First-principles data

According to PBEsol, Ta at the (21-31) TB in hcp Ru (one solute atom per 0.93 nm²) (remark: the same calculation in r2SCAN missed its lab check) has a segregation energy from a substitutional site in bulk Ru (negative if bound) (most stable site) of -0.64 eV.
At the r²SCAN level, Si at the Ru/TiN coincidence phase boundary, (0001) plane of Ru against the N-terminated (111) plane of TiN (substituting on the most open Ru site, one solute atom per 1.01 nm², matched at 16:13 surface cells, rotated by 13.9°, TiN strained by 0.3% and 0.3%) (remark: not checked against measurements; an idealized interface, with no sites tried inside the TiN) shows a segregation energy from a substitutional site in bulk Ru (negative if bound) of -0.10 eV.